Calculated properties

ordered AgGa0.5Al0.5Se2 (space group I-42m); r2SCAN+D4+SOC; effective mass of electrons 0.12 m_e
ClNaSSr (space group R3m); DFT (r2SCAN); effective mass of electrons 0.38 m_e